Computed values

## Ge₈S₅Se₂Te [Cm]
PBEsol results
remark: doubtful: the gap is so narrow that the bands may be inverted
hole eff. mass (directional harmonic avg.): 0.221 m_0

## Br₆GeSn₂ [P3̄1m]
vdW-DF2 results
hole eff. mass (directional harmonic avg.): 0.790 m_0
modulus of rigidity (Hill average): 7.13 GPa
Young's modulus E in the Hill approximation: 18.57 GPa
stiffness matrix element C11: 32.79 GPa
stiffness matrix element C12: 11.53 GPa
stiffness matrix element C13: 10.17 GPa

## GeO₃Sn [P2₁/c]
r²SCAN results
hole eff. mass (directional harmonic avg.): 1.294 m_0

## Ga2SiS [I-42d]
r²SCAN results
remark: doubtful
hole eff. mass (directional harmonic avg.): 0.607 m_0

## Y2TaNbN4O2 [Pm]
HSE12+SOC results
hole eff. mass (directional harmonic avg.): 0.872 m_0
modulus of rigidity (Hill average): 75.01 GPa
Young's modulus E in the Hill approximation: 198.3 GPa
highest Γ-point phonon frequency of the simulation cell: 909.2 cm^-1
energy relative to the composition-weighted average of YNbN₂O and YTaN₂O in their Pmc21 forms: 0.456 meV atom⁻¹
Poisson's ratio (Hill): 0.322

## Al₃As₂BP₂ [Cm]
GAM results
hole eff. mass (directional harmonic avg.): 0.302 m_0
modulus of rigidity (Hill average): 58.50 GPa
Young's modulus E in the Hill approximation: 142.1 GPa
highest Γ-point phonon frequency of the simulation cell: 645.5 cm^-1
Poisson's ratio (Hill): 0.215
empirical-model Hv: 8.833 GPa

## ordered Sn₀.₅Si₀.₅O₂ [P6₃]
PBEsol+D3(BJ) results
hole eff. mass (directional harmonic avg.): 2.560 m_0

## C₄Hf₂SiTi [P3m1]
r²SCAN results
hole eff. mass (directional harmonic avg.): 3.030 m_0

## BGa₄NP₄ [Cm]
OFR2 results
hole eff. mass (directional harmonic avg.): 0.238 m_0

## K2CuCoH6 [P-3m1]
HLE17 results
remark: doubtful
hole eff. mass (directional harmonic avg.): 2.177 m_0

## Cl₄I₂K₂Mn [I4/mmm]
r²SCAN results
remark: doubtful: the gap is so narrow that the bands may be inverted
hole eff. mass (directional harmonic avg.): 1.275 m_0

## GeS₂Se₄Sn₂, 2D sheet
WC results
hole eff. mass (directional harmonic avg.): 0.383 m_0

## TiSnS3Se [Pm]
LDA results
remark: doubtful: the gap is so narrow that the bands may be inverted
hole eff. mass (directional harmonic avg.): 0.369 m_0

## AgFrS [Cmcm]
PBEsol results
hole eff. mass (directional harmonic avg.): 0.986 m_0
modulus of rigidity (Hill average): 5.23 GPa
Young's modulus E in the Hill approximation: 13.00 GPa
Poisson's ratio (Hill): 0.243
longitudinal acoustic velocity (polycrystalline average): 1.622 km/s

## HfMgN₂ [P3m1]
r²SCAN results
remark: doubtful
hole eff. mass (directional harmonic avg.): 0.529 m_0

## CaHg₃Mg₂O₆ [C2/m]
TASK results
hole eff. mass (directional harmonic avg.): 1.368 m_0

## BiScSe₃ [P2₁/m]
LDA results
hole eff. mass (directional harmonic avg.): 0.511 m_0

## Cd₄Se₂Te₃Zn [R3m]
optPBE-vdW results
remark: doubtful: the gap is so narrow that the bands may be inverted
hole eff. mass (directional harmonic avg.): 0.133 m_0

## Ag₃Cl₄Li [I4̄2m]
WC results
hole eff. mass (directional harmonic avg.): 1.304 m_0

## Ag₄Cu₂Fr₂STe₃ [Cm]
PBEsol results
hole eff. mass (directional harmonic avg.): 0.522 m_0
energy relative to the composition-weighted average of FrAg₂CuTe₂ and FrAg₂CuS₂ in their C2/m forms: 4.145 meV atom⁻¹

## AlSiTe [R3̄m]
EV93 results
hole eff. mass (directional harmonic avg.): 0.378 m_0

## AlK₂LiP₂ [Ibam]
r²SCAN results
hole eff. mass (directional harmonic avg.): 1.706 m_0

## GaInSTe [R3m], 2D sheet, 1 ML
LDA results
hole eff. mass (directional harmonic avg.): 0.199 m_0

## La2PbO5 [Pbam]
HISS results
hole eff. mass (directional harmonic avg.): 1.572 m_0
modulus of rigidity (Hill average): 68.49 GPa
Young's modulus E in the Hill approximation: 179.7 GPa
highest Γ-point phonon frequency of the simulation cell: 588.3 cm^-1
Poisson's ratio (Hill): 0.312
longitudinal acoustic velocity (polycrystalline average): 5.443 km/s